{"formula": "Ba2BiTaO6", "sg": "P4/mmm", "case": "at 5 GPa", "xc": "LAK", "remark": "doubtful", "density of states within about 0.2 eV of the Fermi level [states/eV per atom]": 0.095}
{"formula": "HfTa2NbC4", "sg": "Cmmm", "case": "+3% uniaxial strain along [100]", "xc": "DFT-PBEsol", "density of states within about 0.2 eV of the Fermi level [states/eV per atom]": 0.305}
{"formula": "NiAs-type molybdenum mononitride", "case": "+2.25% (112̄0) biaxial strain, out-of-plane dimension fixed", "xc": "WC", "density of states within about 0.2 eV of the Fermi level [states/eV per atom]": 0.519, "mean Fermi velocity [10⁵ m/s]": 6.447, "energy relative to the unstrained cell [meV/atom]": 29.07, "mean in-plane stress, positive in tension [GPa]": 19.30}
{"formula": "Ta₄Si₃Ge", "sg": "#47", "xc": "DFT-PBEsol", "density of states within about 0.2 eV of the Fermi level [states/eV per atom]": 0.419}
{"formula": "SrNbO₂Te", "sg": "#123", "xc": "DFT-PBE", "density of states within about 0.2 eV of the Fermi level [states/eV per atom]": 0.405}
{"formula": "L10 PdPt", "sg": "#123", "xc": "DFT-PBEsol", "density of states within about 0.2 eV of the Fermi level [states/eV per atom]": 1.787, "mean Fermi velocity [10⁵ m/s]": 3.437, "shear modulus (Hill average) [GPa]": 70.82, "Young's modulus (Hill average) [GPa]": 194.1, "elastic constant C11 [GPa]": 370.1, "elastic constant C12 [GPa]": 166.5}
{"formula": "SiGa", "sg": "Pm-3m", "xc": "PW91", "remark": "doubtful", "density of states within about 0.2 eV of the Fermi level [states/eV per atom]": 0.435}
{"formula": "SiSn", "sg": "Iba2", "xc": "DFT (LDA)", "density of states within about 0.2 eV of the Fermi level [states/eV per atom]": 0.221}
{"formula": "SrZnAl₂As", "sg": "#156", "xc": "DFT-r2SCAN", "density of states within about 0.2 eV of the Fermi level [states/eV per atom]": 0.242}
{"formula": "hcp technetium", "sg": "#194", "xc": "DFT-PBEsol", "density of states within about 0.2 eV of the Fermi level [states/eV per atom]": 1.006, "Drude plasma energy (mean over directions) [eV]": 8.067, "Drude plasma energy (in the basal plane) [eV]": 7.492, "Drude plasma energy (along c) [eV]": 9.110, "resistivity times mean free path, ρλ (mean over directions) [10⁻¹⁶ Ω m²]": 4.923, "resistivity times mean free path, ρλ (in the basal plane) [10⁻¹⁶ Ω m²]": 5.650}
{"formula": "Hf₂VTiN₄", "sg": "#65", "case": "fixed Hf₂ZrTiN₄ cell", "xc": "DFT-PBE", "remark": "doubtful", "density of states within about 0.2 eV of the Fermi level [states/eV per atom]": 0.422, "spin polarisation near the Fermi level [%]": -8.00, "largest spin moment on one atom [μB]": 1.685}
{"formula": "CSi7", "sg": "Cm", "case": "-1.5% biaxial strain in the (001) plane", "xc": "DFT-PBEsol", "density of states within about 0.2 eV of the Fermi level [states/eV per atom]": 0.084, "energy relative to the unstrained cell [meV/atom]": 5.202, "mean in-plane stress, positive in tension [GPa]": -3.171}
{"formula": "PdAg₃Cu₂Sn₂", "sg": "#6", "case": "ε_biax = -1% in the (100) plane", "xc": "DFT-PBEsol", "density of states within about 0.2 eV of the Fermi level [states/eV per atom]": 0.297, "energy relative to the unstrained cell [meV/atom]": 1.678, "mean in-plane stress, positive in tension [GPa]": -1.522}
{"formula": "BiRuO₃", "sg": "#161", "case": "ε_biax = -0.8% in the (0001) plane", "xc": "DFT (LDA)", "density of states within about 0.2 eV of the Fermi level [states/eV per atom]": 0.620, "energy relative to the unstrained cell [meV/atom]": 1.920, "mean in-plane stress, positive in tension [GPa]": -3.338}
{"formula": "Mg2Ni3Ga", "sg": "R-3m", "case": "+3% uniaxial strain along [1-100]", "xc": "DFT (LDA)", "density of states within about 0.2 eV of the Fermi level [states/eV per atom]": 0.456, "energy relative to the unstrained cell [meV/atom]": 6.859, "uniaxial stress, positive in tension [GPa]": 5.550}
{"formula": "zirconium diantimonide", "sg": "#70", "case": "ε_biax = -1.5% in the (100) plane", "xc": "DFT-r2SCAN", "density of states within about 0.2 eV of the Fermi level [states/eV per atom]": 0.589}
{"formula": "Hg₂AsI", "sg": "#160", "case": "+1.6% (0001) biaxial strain, out-of-plane dimension fixed", "xc": "DFT-PBE", "density of states within about 0.2 eV of the Fermi level [states/eV per atom]": 0.079, "energy relative to the unstrained cell [meV/atom]": 4.124, "mean in-plane stress, positive in tension [GPa]": 1.071}
{"formula": "LiAu₂", "sg": "#164", "case": "ε_biax = +2.4% in the (0001) plane", "xc": "DFT-PBE", "density of states within about 0.2 eV of the Fermi level [states/eV per atom]": 0.253, "mean Fermi velocity [10⁵ m/s]": 11.74}
{"formula": "VNbO₄", "sg": "#65", "case": "ε_biax = +2% in the (010) plane", "xc": "DFT-PBEsol", "density of states within about 0.2 eV of the Fermi level [states/eV per atom]": 0.595, "spin polarisation near the Fermi level [%]": 84.79, "largest spin moment on one atom [μB]": 1.259, "energy relative to the unstrained cell [meV/atom]": 13.91, "mean in-plane stress, positive in tension [GPa]": 10.10}
{"formula": "AuPb₂Sn₂", "sg": "#37", "case": "ε_biax = +2% in the (001) plane", "xc": "DFT-PBEsol", "density of states within about 0.2 eV of the Fermi level [states/eV per atom]": 0.539, "energy relative to the unstrained cell [meV/atom]": 2.895, "mean in-plane stress, positive in tension [GPa]": 0.912}
{"formula": "VPb₂", "sg": "#180", "xc": "DFT-PBEsol", "density of states within about 0.2 eV of the Fermi level [states/eV per atom]": 0.785, "spin polarisation near the Fermi level [%]": 16.19, "largest spin moment on one atom [μB]": 1.335}
{"formula": "Hf₂NbTi₂C₅", "sg": "#44", "case": "ε_biax = +2% in the (001) plane", "xc": "DFT-PBE", "density of states within about 0.2 eV of the Fermi level [states/eV per atom]": 0.228}
{"formula": "fcc titanium", "xc": "DFT (LDA)", "density of states within about 0.2 eV of the Fermi level [states/eV per atom]": 1.585, "mean Fermi velocity [10⁵ m/s]": 3.774, "shear modulus (Hill average) [GPa]": 36.09, "Young's modulus (Hill average) [GPa]": 98.53, "elastic constant C11 [GPa]": 146.0, "elastic constant C12 [GPa]": 109.9, "expt.": "Ti (P63/mmc): shear modulus = 43.8 GPa (293 K); Ti (hcp, P63/mmc): Young's modulus = 116 GPa (293 K)"}
{"formula": "molybdenum(III) bromide", "sg": "#193", "xc": "PBE+D3(BJ)", "density of states within about 0.2 eV of the Fermi level [states/eV per atom]": 0.138, "spin polarisation near the Fermi level [%]": 27.94, "largest spin moment on one atom [μB]": 1.761}
{"formula": "Mn₂PtNi", "sg": "#47", "case": "ε_biax = +1% in the (001) plane", "xc": "DFT (LDA)", "remark": "doubtful", "density of states within about 0.2 eV of the Fermi level [states/eV per atom]": 1.339, "mean Fermi velocity [10⁵ m/s]": 2.141, "energy relative to the unstrained cell [meV/atom]": 3.913, "mean in-plane stress, positive in tension [GPa]": 5.683}
{"formula": "CuZn₃", "sg": "#194", "xc": "AM05", "density of states within about 0.2 eV of the Fermi level [states/eV per atom]": 0.213}
{"formula": "PtNi₃GeSi₃", "sg": "#6", "case": "-3% strain applied along the [001] axis", "xc": "DFT (LDA)", "density of states within about 0.2 eV of the Fermi level [states/eV per atom]": 0.291}
{"formula": "GaSb₂PAs₂", "sg": "#119", "xc": "DFT-PBE", "density of states within about 0.2 eV of the Fermi level [states/eV per atom]": 0.334}
{"formula": "Ni₂In₃", "sg": "#164", "case": "+1.5% (112̄0) biaxial strain, out-of-plane dimension fixed", "xc": "DFT-PBEsol", "density of states within about 0.2 eV of the Fermi level [states/eV per atom]": 0.336, "mean in-plane stress, positive in tension [GPa]": 3.630}
{"formula": "Y₂AuAlTe₅", "sg": "#156", "case": "+2.4% (101̄0) biaxial strain, out-of-plane dimension fixed", "xc": "rev-vdW-DF2", "density of states within about 0.2 eV of the Fermi level [states/eV per atom]": 0.241, "energy relative to the unstrained cell [meV/atom]": 6.029, "mean in-plane stress, positive in tension [GPa]": 1.161}
{"formula": "Fe4Co2PtNi", "sg": "Amm2", "case": "-3.6% uniaxial strain along [100]", "xc": "DFT-PBEsol", "density of states within about 0.2 eV of the Fermi level [states/eV per atom]": 0.797, "spin polarisation near the Fermi level [%]": -55.29, "largest spin moment on one atom [μB]": 2.664, "uniaxial stress, positive in tension [GPa]": -7.656}
{"formula": "ScBSe₃", "sg": "#119", "xc": "DFT-r2SCAN", "density of states within about 0.2 eV of the Fermi level [states/eV per atom]": 0.205}